{"compound": "monoclinic (P21/c) HfO2 with La on 6.25% of the cation sites and V on 6.25% of the cation sites", "system": "stress-free, one quasi-random Hf28La2V2O64 cell", "method": "DFT (PBEsol)", "mean static relative permittivity at constant strain": 21.5, "smallest principal value of ε_r^S (static)": 16.7, "intermediate principal static dielectric constant (strain-clamped)": 22.5, "largest principal low-frequency dielectric constant, clamped (fixed strain)": 25.4}
{"compound": "monoclinic Hf0.5Zr0.5O2, space group P21/c, doped with europium (12.5% of cation sites) and containing 3.12% compensating oxygen vacancies", "system": "stress-free, one quasi-random Hf14Zr14Eu4O62 cell", "method": "DFT (PBEsol)", "mean static relative permittivity at constant strain": 19.4, "smallest principal value of ε_r^S (static)": 16.6, "intermediate principal static dielectric constant (strain-clamped)": 19.9, "largest principal low-frequency dielectric constant, clamped (fixed strain)": 21.7}
{"compound": "monoclinic (P21/c) Hf0.75Zr0.25O2 with Ba on 6.25% of the cation sites and compensating vacancies on 3.12% of the O sites", "system": "stress-free, one quasi-random Hf23Zr7Ba2O62 cell", "method": "hybrid DFT (HSE06)", "mean static relative permittivity at constant strain": 18.3, "smallest principal value of ε_r^S (static)": 15.8, "intermediate principal static dielectric constant (strain-clamped)": 19.5, "largest principal low-frequency dielectric constant, clamped (fixed strain)": 19.6}
{"compound": "8-formula-unit perovskite SrZrO3 cell containing 2 Gd in place of Sr and 1 vacant Sr site", "system": "lowest arrangement found, stress-free, space group Pm, pseudocubic axes a ≤ b ≤ c, single domain at 0 K and fixed strain", "method": "DFT (LDA)", "remark": "the same calculation in r2SCAN+rVV10 missed its lab check", "mean static relative permittivity": 26.9, "static relative permittivity along the a axis": 29.2, "static ε_r along b": 26.7, "c-axis static κ": 24.8}
{"compound": "rutile TiO2 with 4 Sb_Ti + 1 V_Ti per 12 f.u.", "system": "lowest arrangement found, stress-free, space group Pmm2, the ideal rutile cell's axes a ≤ b, single domain at 0 K and fixed strain", "method": "r²SCAN+rVV10 with PBEsol's Born charges and ε∞", "remark": "this method missed its lab check; the rutile cell can't hold a distortion that may lower it; a very soft mode makes the permittivity uncertain along one axis; functionals disagree over twofold along one direction; the cell is polar, so this may be a frozen ferroelectric's response; undoped rutile TiO2 comes out much too soft", "mean static relative permittivity": 118, "static relative permittivity along the a axis": 137, "static ε_r along b": 137, "c-axis static κ": 81.6}
{"compound": "Ba4Hf3O10 in the Ruddlesden-Popper structure", "system": "(001) film at -2% biaxial strain, space group Cmce, the ideal Ruddlesden-Popper cell's axes a ≤ b, single domain at 0 K and fixed strain", "method": "DFT (PBEsol)", "remark": "not checked against measurements", "mean static relative permittivity": 29.5, "zero-frequency dielectric constant for E ⊥ film plane": 28.6, "static relative permittivity along the a axis": 29.9, "static ε_r along b": 29.9, "c-axis static κ": 28.6}
{"compound": "anatase-type TiO2 containing 1 oxygen vacancy and 2 Ti-site Ga for every 24 formula units", "system": "lowest arrangement found, stress-free, space group P2/m, the ideal anatase cell's axes a ≤ b, single domain at 0 K and fixed strain", "method": "DFT (PBEsol)", "remark": "the same calculation in r2SCAN+rVV10 missed its lab check; its symmetry isn't settled", "mean static relative permittivity": 44.2, "static relative permittivity along the a axis": 47.4, "static ε_r along b": 59.1, "c-axis static κ": 26.2}
{"compound": "lanthanum- and gadolinium-doped Pca2_1 Hf0.5Zr0.5O2 with the two dopants on 6.25% and 6.25% of the cation sites respectively and 3.12% of the O sites vacant for charge compensation", "system": "stress-free, one quasi-random Hf14Zr14La2Gd2O62 cell", "method": "r²SCAN+rVV10", "mean static relative permittivity at constant strain": 24.2, "clamped static relative permittivity along a (long axis)": 21.3, "clamped static relative permittivity along b": 24.8, "ε_c at fixed strain (static, polar axis)": 26.6}
{"compound": "Ce-doped tetragonal ZrO2 (P42/nmc, 12.5% cation substitution) with dopants sequentially filling adjacent cation planes perpendicular to the a axis of the polar phase", "system": "stress-free, Zr28Ce4O64 cell", "method": "DFT (LDA)", "remark": "the same calculation in r2SCAN+rVV10 missed its lab check", "mean static relative permittivity at constant strain": 40.0, "smallest principal value of ε_r^S (static)": 22.6, "intermediate principal static dielectric constant (strain-clamped)": 48.2, "largest principal low-frequency dielectric constant, clamped (fixed strain)": 49.3}
{"compound": "Al,H-codoped t-ZrO2 (P42/nmc) with 3.12% Al on the cation sublattice and 1.56% H on the anion sublattice", "system": "stress-free, one quasi-random Zr31AlO63H cell", "method": "DFT (LDA)", "remark": "the same calculation in r2SCAN+rVV10 missed its lab check", "mean static relative permittivity at constant strain": 36.9, "smallest principal value of ε_r^S (static)": 21.9, "intermediate principal static dielectric constant (strain-clamped)": 43.7, "largest principal low-frequency dielectric constant, clamped (fixed strain)": 45.0}
{"compound": "polar orthorhombic (Pca21) HfO2 with Mg on 6.25% of the cation sites and Nb on 12.5% of the cation sites", "system": "stress-free, one quasi-random Hf26Nb4Mg2O64 cell", "method": "hybrid DFT (HSE06)", "mean static relative permittivity at constant strain": 23.6, "clamped static relative permittivity along a (long axis)": 20.3, "clamped static relative permittivity along b": 25.3, "ε_c at fixed strain (static, polar axis)": 25.0}